Calculated properties

HSE06 predicts that TiNF (I41md, #109) has a formation energy of -2.23 eV atom⁻¹.
r²SCAN predicts that TlZnVO4 (P63, #173) has a calculated minimum direct band gap of 3.61 eV.
HSE06 gives Al3SeS2Cl3 (Pmn21) a calculated VBM–CBM gap of 4.70 eV.
r²SCAN gives Ce3NiSb6 (C2/m, #12) a formation energy of -0.89 eV atom⁻¹.
PBE predicts that half-Heusler YNiBi (F-43m) has a calculated VBM–CBM gap of 0.21 eV.
r²SCAN+U predicts that SrY2O4 (Cmcm, #63) has a crystallographic density D_x of 5.26 g/cm^3 and an energy relative to competing phases of 32 meV/atom. As measured, SrY2O4 (Pnma) has a density of 5.28 g/cm³ (ceramic, 298 K, bulk density of sintered sample, 98.8% dense).
HSE06 gives CrSeO4 (Pm, #6) a calculated minimum direct band gap of 2.66 eV.
r²SCAN+rVV10 predicts that NaNi3O6 (Cm, #8) (remark: the magnetic order is undecided) has a magnetic moment of 0.00 μ_B/atom.